First-principles data

We ran transition-state theory on r2SCAN+rVV10 on the reaction [C2H3O2]* + Ru(cymene)(chd) → [C2H3O2]Ru(cymene)* + chd (Ru(cymene)(chd) = (1,3-cyclohexadiene)(p-cymene)ruthenium) at a full inhibitor layer of acetic acid (bound by AcOH + OH* → C2H3O2* + H2O; 0.7 per nm²) on methylated amorphous SiO2 (a model of SiOCH), with 2.8 Si-CH3 and 1.4 OH per nm² (1.45 nm² cell, gas at 10 Pa) (remark: not checked against measurements; from a constrained structure, not a true saddle; one patch of a glass that a learned potential made; the constraint may raise the top; the slab may have a lower form; the true top may be higher; with estimated vibrations) and found that its log10 of the site-normalized net reaction rate in s⁻¹ at 150 °C, with competing channels neglected is -34.2, its log10 of the site-normalized net reaction rate in s⁻¹ at 250 °C, with competing channels neglected is -28.2 and its log10 of the site-normalized net reaction rate in s⁻¹ at 350 °C, with competing channels neglected is -24.2.